Within ωB97X-D3(BJ), gaseous NiCl2(OMe2)⁻ (doublet, in loosely held pieces, anion of: dichloro(dimethyl ether)nickel) is found to have a shortest Ni-Cl distance of 2.158 Å and a Ni-O distance of 4.191 Å. Within binary-encounter-Bethe (BEB) theory on Hartree-Fock orbitals with an ωB97M-V threshold, gaseous MgClBr (name: bromochloromagnesium) (remark: not checked against measurements) is found to have an electron-impact ionization rate coefficient (Maxwellian electrons, kT = 2 eV) of 2.8e-16 m³/s, an electron-impact ionization rate coefficient (Maxwellian electrons, kT = 3 eV) of 2.5e-15 m³/s, an electron-impact ionization rate coefficient (Maxwellian electrons, kT = 5 eV) of 1.6e-14 m³/s and an electron-impact ionization rate coefficient (Maxwellian electrons, kT = 10 eV) of 8e-14 m³/s. an isolated slab with 8 metal-atom layers built from bulk ferroelectric Pca21 Hf0.5Zr0.5O2 in the (011) orientation (polar axis c, Hf and Zr in alternate planes, with 1 × (O²⁻ added on the positive face and O²⁻ taken off on the negative face) per 37 Å² cell) was studied in HSE06 on r²SCAN+rVV10 geometries (remark: not checked against measurements), where its energy of the crystal that it was cut from relative to the bulk monoclinic (P21/c) phase equals 66.5 meV per cation. Within rev-vdW-DF2, the elementary step Me-amd_ads + NH3_ads → HMe-amd_ads + NH2_ads on the (0001) facet of Ru (HMe-amd: N,N'-dimethylacetamidine, Me-amd: N,N'-dimethylacetamidinate) is found to have a N-H distance in the transition state (breaking bond) of 1.48 Å, a N-H distance in the transition state (forming bond) of 1.16 Å, a magnitude of the transition state's imaginary frequency (rigid slab) of 363 cm-1, a net Bader charge on the adsorbate in the transition state of -0.58 e and a zero-point correction to the forward barrier of -0.11 eV. GaEt3 adsorbed on Si(100)-(2×1), with one NH2 and one H on each dimer, and every NH2 on the same side of the row (intact molecule, surface coverage 0.85 nm^-2) was studied in HSE06-D3//r²SCAN+rVV10 (remark: not checked against measurements), where its adsorption energy (negative if bound) equals -1.17 eV. Within ωB97M-V/SMD//B3LYP-D4, aqueous-phase HF2⁻ attack cleaving the Ta–N linkage of the TaO(OH)2-NHTaO(OH)2 cluster representing an oxidized tantalum nitride surface (extra explicit waters: 3, etchant: 1 M, path: new group binds to the metal first) (remark: this method missed its lab check; the metal has fewer neighbors than in many solids, so may react far more easily than its film; the metal may hold too few waters; ωB97M-V's barriers on metals are below measured ones; forms with a further bridge, which can be much lower, were left out) is found to have a gas-phase electronic part of the Gibbs energy barrier at 25 °C of 71.9 kJ/mol, a continuum solvation part of the Gibbs energy barrier at 25 °C of 7.4 kJ/mol, a zero-point part of the Gibbs energy barrier at 25 °C of -20.6 kJ/mol, a thermal enthalpy part of the Gibbs energy barrier at 25 °C of 2.9 kJ/mol and an entropic (-TΔS) part of the Gibbs energy barrier at 25 °C of -8.2 kJ/mol. An O atom (bonded to 3 In and 1 Ga; 3.58 Å from the defect) at an O vacancy (charge 0; the missing O was bonded to 3 In; nearest metals In at 1.9 Å, In at 1.9 Å, In at 2.0 Å, Ga at 3.5 Å and In at 3.8 Å) in amorphous mixed oxide of indium, gallium and zinc in the atomic proportions 3:1:1 was studied in r2SCAN (remark: such values missed their lab check; a learned potential made the glass), where its quadrupole coupling C_Q of ¹⁷O equals 2.52 MHz and its field-gradient asymmetry η equals 0.61. Slip by 1/2[1-10] on (111) in SeZn in F-43m, no. 216 (shuffle plane, 3% compression along the slip-plane normal, work done against that constant stress included) was studied in PBEsol on r²SCAN geometries (remark: not checked against measurements), where its unstable stacking fault energy (also relaxed sideways) equals 650 mJ/m². the elementary step SiH2F2* + * → SiHF2* + H* on NbSi2(10-12) with Si termination was studied in optB88-vdW//rev-vdW-DF2 (remark: the same calculation in rev-vdW-DF2 missed its lab check), where its activation barrier from the adsorbed reactant equals 0.09 eV and its energy of the transition state relative to the gas-phase reactant equals -0.62 eV. An In atom (bonded to 6 O; 3.80 Å from the defect) at interstitial H (charge -1; as a hydroxyl; nearest metals In at 2.4 Å, In at 2.5 Å, In at 2.6 Å, In at 2.9 Å and In at 3.1 Å) in amorphous In-Ga-Zn oxide (In:Ga:Zn = 10:1:1) was studied in r2SCAN (remark: such values missed their lab check, which had only other elements; a learned potential made the glass; it may ionize in a larger cell; metals trap two of the electrons, and in HSE06 such forms are almost never as stable as charge +1), where its quadrupole coupling C_Q of ¹¹⁵In equals -348 MHz and its field-gradient asymmetry η equals 0.58. Within LAK on r²SCAN geometries, an O atom (bonded to 2 Ga and 1 Zn at 1.81 to 1.99 Å) in amorphous mixed oxide of indium, gallium and zinc in the atomic proportions 1:4:1 (defect-free, melt-quenched sample 1) (remark: such values missed their lab check; a learned potential made the glass) is found to have a quadrupole coupling C_Q of ¹⁷O of 4.67 MHz. a free-standing HfO2 slab (parent phase: antipolar orthorhombic Pbca, orientation: (100), cation layers: 3) (indices based on a 10.0 × 5.2 × 5.0 Å unit cell, bare surfaces) was studied in HSE06 on r²SCAN+rVV10 geometries (remark: not checked against measurements; it may have no barrier to the lower form; only metastable), where its surface energy (mean of both faces) equals 2.2 J/m2, its energy relative to the bulk monoclinic (P21/c) phase equals 1285.9 meV per cation and its magnitude of the difference between its faces' vacuum levels equals 0.25 eV. Within optB88-vdW//rev-vdW-DF2, the dissociation of Al(N(CH3)2)2I* into Al(N(CH3)2)2* and I* on Al-terminated γ-TiAl(110) (remark: the same calculation in rev-vdW-DF2 missed its lab check) is found to have an activation barrier from the adsorbed reactant of 0.25 eV and an energy of the transition state relative to the gas-phase reactant of -2.70 eV. the TeO2 + O channel of gas-phase TeO3 dissociation was studied in B2GP-PLYP-D3(BJ)//ωB97X-D3(BJ) (remark: not checked against measurements), where its bond dissociation energy at 0 K equals 1.72 eV. the gas-phase dissociative electron attachment e⁻ + WO(OMe) → WO + OCH3⁻ was studied in B2GP-PLYP-D3(BJ)//ωB97X-D3(BJ) (remark: not checked against measurements; a ground state's spin is unsure), where its thermochemical threshold energy at 0 K equals 2.94 eV. Gd,Nb-codoped polar orthorhombic ZrO2 (Pca2₁) with 6.25% Gd and 6.25% Nb on the cation sites (zero external stress, one Zr28Gd2Nb2O64 SQS supercell, one domain, index 1 for the long axis and 3 for the polar axis, pointing along P relative to fluorite) was studied in r2SCAN (remark: not checked against measurements), where its elastic constant C44 equals 82 GPa, its elastic constant C55 equals 77 GPa and its elastic constant C66 equals 114 GPa. H2 adsorbed on a full inhibitor layer of 3-hexyne (bound by hexyne + H* → C6H11*; 3.0 per nm²) on hydroxylated monoclinic ZrO2(-111), with 4.5 bridging OH per nm² (1.33 nm² cell) was studied in r²SCAN+rVV10 (remark: this method missed its lab check on layers' densities and losses), where its molecular adsorption energy (negative if bound) equals -0.08 eV. Tin diffusion via vacancies in NZr in Fm-3m, no. 225 (replacing nitrogen, with a nitrogen-site vacancy as its partner) was studied in r2SCAN (remark: this method missed its lab check), where its activation energy of diffusion at a fixed vacancy concentration equals 2.87 eV. Within HSE06 ΔSCF on r²SCAN geometries, an O atom (neighbours Ga at 1.83 Å (which has 4 O), Ga at 1.90 Å (4 O), Ga at 2.01 Å (4 O); 2.27 Å from the defect) at an O vacancy holding one H (charge +1; as H on metal; the missing O was bonded to 3 Ga; nearest metals Ga at 1.8 Å, Ga at 1.8 Å, Ga at 2.2 Å, Ga at 3.5 Å and Ga at 3.9 Å) in a-InGaO (In:Ga = 1:5) (remark: not checked against measurements; a learned potential made the glass; without the cell's charged background, about 0.2 eV higher per unit of positive charge) is found to have a core-level O 1s binding-energy shift (relative to its element's mean in the defect-free film) of 0.43 eV. L12 Al3Lu in Pm-3m was studied in PBEsol (remark: not checked against measurements), where its squared Drude plasma energy equals 37.4 eV². CO adsorbed on Si0.5Ge0.5(100)-(2×1), with one Cl on each dimer atom (coverage 0.82 per nm², intact) was studied in RPBE-D3//r²SCAN+rVV10 (remark: not checked against measurements; one random arrangement of the alloy), where its adsorption energy (negative if bound) equals -0.11 eV. Within ωB97M-V//ωB97X-D3(BJ), gaseous YH(vinyl)2 (name: hydridodivinylyttrium) (remark: not checked against measurements) is found to have a vertical ionization energy of 9.00 eV, an adiabatic ionization energy (the cation is rearranged) of 5.57 eV, a vertical electron affinity of 0.14 eV, an adiabatic electron affinity of 0.38 eV and an anion vertical detachment energy of 0.58 eV. the reaction CH3C(C)O* → CH3CO* + C* on Rh(111) was studied in harmonic transition-state theory on r²SCAN+rVV10//rev-vdW-DF2 (remark: the same calculation in rev-vdW-DF2 missed its lab check on barriers; the slab's lower magnetic state isn't used), where its log10 of the forward rate constant in s⁻¹ (200 °C) equals 7.2, its log10 of the forward rate constant in s⁻¹ (300 °C) equals 8.2, its log10 of the forward rate constant in s⁻¹ (400 °C) equals 8.9 and its log10 of the backward rate constant in s⁻¹ (300 °C, per site at unit coverages) equals 5.3. the elementary step Al(CH3)3Br* + TiBr3* → Al(CH3)2Br* + Ti(CH3)Br3* on Al-terminated Al3Ti(110) was studied in harmonic transition-state theory on r²SCAN+rVV10//rev-vdW-DF2 (remark: the same calculation in rev-vdW-DF2 missed its lab check on barriers; may include the slab's own magnetism; the program warned about an electronic state; close to its periodic image, so may depend on the cell's size; the saddle is only one stage's, and another may be higher; DFT didn't follow the whole path), where its log10 of the forward rate constant in s⁻¹ (200 °C, per site at unit coverages) equals 9.6, its log10 of the forward rate constant in s⁻¹ (300 °C, per site at unit coverages) equals 9.9 and its log10 of the forward rate constant in s⁻¹ (400 °C, per site at unit coverages) equals 10.1.